Calculated properties

## Na2Be2SbAs in P-3m1, 2 + 2 superlattice
HSE06 results
computed band gap: 1.26 eV

## LaMgPtGe2 in I-4m2, on the lattice of SrMgPtGe2
PBEsol results
density of states within about 0.2 eV of the Fermi level: 0.262 states/eV per atom
Drude plasma energy (mean over directions): 3.712 eV
Drude plasma energy (in the basal plane): 3.873 eV
Drude plasma energy (along c): 3.368 eV
resistivity times mean free path, ρλ (mean over directions): 23.24 10⁻¹⁶ Ω m²
resistivity times mean free path, ρλ (in the basal plane): 22.80 10⁻¹⁶ Ω m²

## Hg3Mg3Se2S4 in Cm
r2SCAN results
volume: 25.5 Å³/atom

## V2ZrTiN4 in Cmmm
PET-MAD-S 1.6 (machine-learned potential) results
remark: not the ground state
bulk modulus: 279 GPa